{"formula": "MgV3O7", "sg": "Pnma, no. 62", "xc": "Boltzmann equation in r2SCAN+U", "κC/(κP + κC) at T = 300 K (r2SCAN+U phonon BTE) [%]": 28.85, "average frequency-normalised phonon broadening at 300 K from r2SCAN+U Boltzmann transport calculations [%]": 4.32}
{"formula": "VO2(M1)", "sg": "P21/c", "xc": "Boltzmann equation in r2SCAN+U", "κC/(κP + κC) at T = 300 K (r2SCAN+U phonon BTE) [%]": 19.00, "r2SCAN+U average phonon linewidth-to-frequency ratio at 300 K [%]": 4.3}
{"formula": "MgFeGe2O6", "sg": "C2/c, no. 15", "xc": "Boltzmann equation in r2SCAN+U", "κC/(κP + κC) at T = 300 K (r2SCAN+U phonon BTE) [%]": 4.32, "average frequency-normalised phonon broadening at 300 K from r2SCAN+U Boltzmann transport calculations [%]": 1.36}
{"formula": "AlCrW2O8", "sg": "P2/c, no. 13", "xc": "Boltzmann equation in r2SCAN+U", "κC/(κP + κC) at T = 300 K (r2SCAN+U phonon BTE) [%]": 4.21, "average frequency-normalised phonon broadening at 300 K from r2SCAN+U Boltzmann transport calculations [%]": 1.20}